Computed values

According to LAK + Boltzmann transport with a constant mean free path, Hg3Tl in Pm-3m (at the r2SCAN equilibrium geometry) (remark: the same calculation in r2SCAN missed its lab check) has an ordinary R_H at 295 K (low-field limit, negative if electron-like) of -6.31 ×10⁻¹⁰ m³/C.
According to r²SCAN with spin–orbit coupling + Boltzmann transport with a constant mean free path, SrZnSb2 in Pnma (r2SCAN structure, axes b < c < a) (remark: the same calculation in r2SCAN missed its lab check; without dispersion, so weakly bound layers or chains may lie too far apart; its Fermi surface is small, so slight doping could change this greatly) has an ordinary Hall coefficient for B ∥ a and ω_cτ ≪ 1 at 295 K (R_H < 0 for electrons) of 209 ×10⁻¹⁰ m³/C, a low-field Hall coefficient R_0 for H ∥ b at T = 295 K of 350 ×10⁻¹⁰ m³/C, a low-field ordinary Hall coefficient R_H at 295 K for B ∥ c of 167 ×10⁻¹⁰ m³/C and an orientationally averaged weak-field ordinary Hall coefficient at 295 K of 242 ×10⁻¹⁰ m³/C.
At the HSE06 + Boltzmann transport with a constant relaxation time level, MoRhP in Pnma (r2SCAN-relaxed structure, b < a < c) (remark: the same calculation in r2SCAN missed its lab check on Hall coefficients for a constant mean free path; the mean Hall coefficient's sign depends on the scattering that is assumed; so anisotropic that a polycrystal's value can lie far from the mean) shows an ordinary Hall coefficient for B ∥ a and ω_cτ ≪ 1 at 295 K (R_H < 0 for electrons) of 24.8 ×10⁻¹⁰ m³/C, a low-field Hall coefficient R_0 for H ∥ b at T = 295 K of -35.7 ×10⁻¹⁰ m³/C, a low-field ordinary Hall coefficient R_H at 295 K for B ∥ c of 21.8 ×10⁻¹⁰ m³/C and an orientationally averaged weak-field ordinary Hall coefficient at 295 K of 3.63 ×10⁻¹⁰ m³/C.
At the PBEsol + Boltzmann transport with a constant relaxation time level, Zr2TlC in P63/mmc (r2SCAN structure) (remark: the same calculation in r2SCAN missed its lab check on Hall coefficients for a constant mean free path; so anisotropic that a polycrystal's value can lie far from the mean) shows an ordinary Hall coefficient for B ∥ a and ω_cτ ≪ 1 at 295 K (R_H < 0 for electrons) of 7.93 ×10⁻¹⁰ m³/C, a low-field ordinary Hall coefficient R_H at 295 K for B ∥ c of 3.10 ×10⁻¹⁰ m³/C and an orientationally averaged weak-field ordinary Hall coefficient at 295 K of 6.32 ×10⁻¹⁰ m³/C.
At the LAK + Boltzmann transport with a constant relaxation time level, Pt3In7 in Im-3m (at the r2SCAN equilibrium geometry) (remark: the same calculation in r2SCAN missed its lab check on Hall coefficients for a constant mean free path; the mean Hall coefficient's sign depends on the scattering that is assumed) shows an ordinary R_H at 295 K (low-field limit, negative if electron-like) of -0.848 ×10⁻¹⁰ m³/C.
At the LAK + Boltzmann transport with a constant mean free path level, Lu5Ni2In4 in Pbam (crystal structure from r2SCAN, cell edges c, a, b in order of increasing length) (remark: the same calculation in r2SCAN missed its lab check; so anisotropic that a polycrystal's value can lie far from the mean) shows an ordinary Hall coefficient for B ∥ a and ω_cτ ≪ 1 at 295 K (R_H < 0 for electrons) of -1.59 ×10⁻¹⁰ m³/C, a low-field Hall coefficient R_0 for H ∥ b at T = 295 K of 0.807 ×10⁻¹⁰ m³/C, a low-field ordinary Hall coefficient R_H at 295 K for B ∥ c of -12.5 ×10⁻¹⁰ m³/C and an orientationally averaged weak-field ordinary Hall coefficient at 295 K of -4.44 ×10⁻¹⁰ m³/C.
At the r²SCAN + Boltzmann transport with a constant mean free path level, TaN in P-62m (r2SCAN structure) (remark: this method missed its lab check; the mean Hall coefficient's sign depends on the scattering that is assumed; the bands' parts of the mean Hall coefficient nearly cancel, so unequal scattering could change even its sign) shows an ordinary Hall coefficient for B ∥ a and ω_cτ ≪ 1 at 295 K (R_H < 0 for electrons) of -0.528 ×10⁻¹⁰ m³/C, a low-field ordinary Hall coefficient R_H at 295 K for B ∥ c of -3.18 ×10⁻¹⁰ m³/C and an orientationally averaged weak-field ordinary Hall coefficient at 295 K of -1.41 ×10⁻¹⁰ m³/C.
According to PBEsol + Boltzmann transport with a constant mean free path, L12 ScPd3 in Pm-3m (at the r2SCAN equilibrium geometry) (remark: the same calculation in r2SCAN missed its lab check) has an ordinary R_H at 295 K (low-field limit, negative if electron-like) of 2.66 ×10⁻¹⁰ m³/C.
At the PBEsol + Boltzmann transport with a constant relaxation time level, HfReSi in P-62m (at the r2SCAN equilibrium geometry) (remark: the same calculation in r2SCAN missed its lab check on Hall coefficients for a constant mean free path; so anisotropic that a polycrystal's value can lie far from the mean) shows an ordinary Hall coefficient for B ∥ a and ω_cτ ≪ 1 at 295 K (R_H < 0 for electrons) of 7.80 ×10⁻¹⁰ m³/C, a low-field ordinary Hall coefficient R_H at 295 K for B ∥ c of 26.3 ×10⁻¹⁰ m³/C and an orientationally averaged weak-field ordinary Hall coefficient at 295 K of 14.0 ×10⁻¹⁰ m³/C.
At the PBEsol + Boltzmann transport with a constant mean free path level, SrAlSi in P-6m2 (at the r2SCAN equilibrium geometry) (remark: the same calculation in r2SCAN missed its lab check; the mean Hall coefficient's sign depends on the scattering that is assumed) shows an ordinary Hall coefficient for B ∥ a and ω_cτ ≪ 1 at 295 K (R_H < 0 for electrons) of -0.533 ×10⁻¹⁰ m³/C, a low-field ordinary Hall coefficient R_H at 295 K for B ∥ c of -1.76 ×10⁻¹⁰ m³/C and an orientationally averaged weak-field ordinary Hall coefficient at 295 K of -0.944 ×10⁻¹⁰ m³/C.
At the LAK + Boltzmann transport with a constant relaxation time level, Ru2B3 in P63/mmc (at the r2SCAN equilibrium geometry) (remark: the same calculation in r2SCAN missed its lab check on Hall coefficients for a constant mean free path; a component's sign depends on the scattering that is assumed) shows an ordinary Hall coefficient for B ∥ a and ω_cτ ≪ 1 at 295 K (R_H < 0 for electrons) of 3.50 ×10⁻¹⁰ m³/C, a low-field ordinary Hall coefficient R_H at 295 K for B ∥ c of 0.666 ×10⁻¹⁰ m³/C and an orientationally averaged weak-field ordinary Hall coefficient at 295 K of 2.56 ×10⁻¹⁰ m³/C.
According to PBEsol + Boltzmann transport with a constant mean free path, Ba2NiSi3 in P-62m (at the r2SCAN equilibrium geometry) (remark: the same calculation in r2SCAN missed its lab check; the mean Hall coefficient's sign depends on the scattering that is assumed; so anisotropic that a polycrystal's value can lie far from the mean) has an ordinary Hall coefficient for B ∥ a and ω_cτ ≪ 1 at 295 K (R_H < 0 for electrons) of -0.003 ×10⁻¹⁰ m³/C, a low-field ordinary Hall coefficient R_H at 295 K for B ∥ c of -7.74 ×10⁻¹⁰ m³/C and an orientationally averaged weak-field ordinary Hall coefficient at 295 K of -2.58 ×10⁻¹⁰ m³/C.